GeSe in non-crystalline form, reaction Ge-Ge + HCl → Ge-Cl + H-Ge of one molecule with one Ge-Ge bond, lowest obtained in a survey of bonds of the same type
functional: PBE0-D3(BJ) on r²SCAN+rVV10 geometries
remark: barely checked against measurements; a learned potential made the glass; probably about 0.2 eV too low, to judge by coupled cluster on molecules; the molecule may have easier ways to react; the attacked bond doesn't fully break
transition state energy E_TS (referenced to the free gas and pristine glass): 0.74 eV

Si dangling bond back-bonded to three Si atoms, plus added CH3, near the HfO2/Si(001) interface, top interface HfO2/Si(001), no. 1, 0.6 Å on the Si side
functional: DFT-HSE06
remark: one site in one model; shallow levels aren't counted; a lower structure may be missing; its depth differs with its charge
thermodynamically stable charge state across the entire band gap of Si: 0.00 e

AlN, layered hexagonal, buckling suppressed by constraint, cation-site dopants Sr (12.5%) and Ti (12.5%), fully relaxed Al36Sr6Ti6N48 supercell, one special quasi-random structure
functional: r²SCAN+rVV10
ECN of N: 4.1
average first-shell bond length of N: 1.975 Å

atomic Ru on a single HfSe2 sheet (1T polytype, isolated adatom)
functional: DFT-PBEsol
remark: the same calculation in r2SCAN+rVV10 missed its lab check on metal adatoms
adsorption energy relative to the free atom (negative = bound): -5.517 eV